DFT results

* SnSb2Te4 in R-3m, Re substituting for Sn, 1 in 4: DFT-r2SCAN net spin moment of the cell 1 μB, largest spin moment on one atom 0.721 μB